Computed values

single gas-phase pair of neutral N and Ba atoms, lowest electronic state found, classical scattering by the repulsive part of the potential, by centre-of-mass energy | scalar-relativistic LDA (remark: not checked against measurements) | MTCS at 100 eV 3.03 Å² | MTCS at 300 eV 1.81 Å² | MTCS at 1000 eV 0.867 Å² | MTCS at 3000 eV 0.391 Å²
a-HfO2 functionalized with OH at 6.7 groups/nm², surface O atom (bonded to H and Hf, and to Hf of the adsorbate; level with the adsorbate-free surface's top heavy atom; one of 2 alike) beside intact adsorbed HfCl4, coverage 0.84 per nm² | HSE06 ΔSCF on r2SCAN+rVV10 geometries (remark: its lab check passed, but had no case like this; one small patch, and a learned potential made the glass) | oxygen 1s ionisation energy referred to the adsorbate-free surface's vacuum level after calibration against a single measured line 536.60 eV | XPS chemical shift of O 1s from the substrate component 2.25 eV
N on O's site in amorphous In-Ga oxide (In:Ga = 3:1), at an O site originally bonded to Ga at 1.89 Å, Ga at 1.98 Å, In at 2.15 Å, In at 2.45 Å, Fermi level at the conduction band minimum, against ½N2 and ½O2 | DD-PBE0 (remark: a learned potential made the glass; not checked against measurements, and a related check on crystals missed; one site in one model) | E^f (q = +1) 5.03 eV | E^f (q = -1) 3.75 eV
MoO2Br2 + SiH4 → MoO(SiH3)(OH)Br2 (addition, gas phase) | CCSD(T)//ωB97X-D3(BJ) (remark: not checked against measurements; its basis overbinds saddles with such heavy atoms, so the barrier is probably too low) | ΔH‡ (298 K, singlet path, vs. separated reactants) 174.1 kJ/mol
the gas-phase reaction VOCl3 → VCl3 + O | a collision-limit estimate on ωB97M(2)//PBE0-D3(BJ) (remark: not checked against measurements) | upper limit of log10 k∞ (k∞ in s⁻¹) at 200 °C -49.6 | upper limit of log10 k∞ (k∞ in s⁻¹) at 300 °C -37.8 | upper limit of log10 k∞ (k∞ in s⁻¹) at 400 °C -29.5
monoclinic InGaZnO4 (indium gallium zinc oxide) (space group P2/m), W_In-O_i complex, with its cations ordered, in its lowest form at each charge | DD-r2SCAN (remark: not checked against measurements) | relaxation volume at charge +1, Fermi level at the top of the valence band 8.2 Å3 | relaxation volume at charge +1, Fermi level at the bottom of the conduction band 11.9 Å3 | biaxial strain coefficient of the formation energy ((001) plane, tensile strain positive) in charge state +1, Fermi energy at the valence-band maximum 51 meV/% | strain derivative of the defect formation energy under uniaxial tension along [100], charge state +1, Fermi level at the VBM -60 meV/%
wurtzite-type GaN with indium substituted on 25% of the cation sites, stress-free, one quasi-random Ga36In12N48 cell, single domain | DFT-LDA (remark: not checked against measurements) | elastic stiffness constant C11 320 GPa | elastic stiffness constant C12 132 GPa | elastic stiffness constant C13 102 GPa | elastic stiffness constant C33 351 GPa | elastic stiffness constant C44 81 GPa
rhombohedral LaAlO3 (space group R-3c), vacancy of La, in its lowest form at each charge | HSEsol (remark: rough, as the host's stress is far from linear; the supercell may bias an open shell's anisotropy; not checked against measurements) | biaxial strain coefficient of the formation energy ((001) plane, tensile strain positive) in charge state -1, Fermi energy at the valence-band maximum 19 meV/% | rate of change of the formation energy with uniaxial-stress tensile strain along [100], q = -1, Fermi energy at the valence band edge, lowest value over orientations -25 meV/% | maximum strain derivative of the defect formation energy over orientations, uniaxial tension along [100], charge state -1, Fermi level at the VBM 59 meV/%
Si-terminated C54-TiSi2(111) surface with one Si atom at 3.1 Å depth replaced by Rh, axes a < b < c | r2SCAN+rVV10 on rescaled rev-vdW-DF2 geometries (remark: the same calculation in rev-vdW-DF2 missed its lab check on pure metals; the clean surface is partly reconstructed) | E_f(Rh_Si) with respect to solid Rh and Si 0.14 eV | solute segregation energy (zero at the corresponding site 4.4 Å deep, negative where this site is more stable) -0.34 eV
gaseous LaCl3⁻, doublet, anion of: lanthanum trichloride | ωB97X-D3(BJ) | Hirshfeld charge q(La) 0.26 e | per-atom Cl Hirshfeld charge -0.42 e | Hirshfeld spin population on the La atom 0.95 | spin population (Hirshfeld) of each chlorine atom 0.02
bare NiSi(010), in the setting Pnma, whose b is the shortest axis, C atom (in C10H10Ru; bonded to H and 2 C, and to Si of the surface) of reacted RuCp2 (rearranged), coverage 0.89 per nm² | PBEsol ΔSCF on r2SCAN+rVV10 geometries (remark: not checked against measurements; the thin slab distorts; the surface is metastable, as it has a lower form; other products may be lower) | C 1s core-level shift relative to C bonded to H, 2 C and Ru in gas-phase RuCp2 (adsorbate-free surface's work function added) -0.94 eV
tin-doped HfO2 in the polar Pca2_1 phase, Sn on 3.12% of cation sites, stress-free, one quasi-random Hf31SnO64 cell, uniform polarization reversal through the tetragonal structure | r2SCAN+rVV10 (remark: not checked against measurements) | activation barrier for ferroelectric switching 83.8 meV per formula unit | ΔE between final and initial polarization states, E_final − E_initial, with dopants kept on their original sites 0.0 meV per formula unit | spontaneous polarization Ps (half the switched charge along c) 53.4 μC/cm2
θ-aluminium oxide (space group C2/m), N_O, charge +2, spin 1/2, on the O site with 3 Al at a mean 1.83 Å, about C1 symmetry, nucleus: Al with 5 O at 1.85 to 2.01 Å and 1 N at 2.08 Å, 2.08 Å from the atom with the most spin | PBEsol on HSE06 geometries | ²⁷Al nuclear quadrupole coupling constant (NQCC) -2.52 MHz | integrated spin magnetization in the atom's Voronoi volume 0.001 electrons
clean Ru(0001) surface, reaction Hf(NMe2)4 → C8H23HfN4* + H* (by C-H scission; Hf(NMe2)4 = tetrakis(dimethylamido)hafnium) at a full inhibitor layer of trimethylamine (bound by NMe3 → C3H8N* + ½ H2; 3.2 per nm²), less one molecule per cell,, 1.57 nm² cell, gas at 10 Pa | transition-state theory on r2SCAN+rVV10 (remark: not checked against measurements; with estimated vibrations) | Arrhenius activation energy Ea with the adsorbed state as initial state, T = 250 °C 0.56 eV | log10(ν / s⁻¹) of the reaction out of the adsorbed state at 250 °C 8.6 | log10 of the first-order rate constant for reaction of the adsorbed species, in s⁻¹, at 250 °C 3.3 | log10 kr (reverse reaction, kr in s⁻¹) at 250 °C 5.2 | log10 of the reactive sticking probability at 250 °C -6.5
dried amorphous SiO2, with strained, exposed Si and 1.4 free OH per nm², C atom (bonded to 2 O and C) of intact adsorbed tBuCOOH, coverage 0.69 per nm² | r2SCAN on r2SCAN+rVV10 geometries (remark: one small patch, and a learned potential made the glass; the surface is metastable, as it has a lower form; at best metastable, as a reacted form is lower; less sure, as electrons probably drifted into a level that the hole pulls down) | net Bader charge of the core-ionized carbon atom, core-hole charge included 0.48 e | increase in the adsorbate's Bader electron population with the core hole (an overestimate of the charge transfer) 0.24
atomic N adsorbed on diamond(100)-(2×1), with one H on each dimer atom, coverage 0.99 per nm² | r2SCAN+rVV10 (remark: at best metastable, as a reacted form is lower in r2SCAN+rVV10) | closest nonbonded contact between adsorbate N and surface H 2.65 Å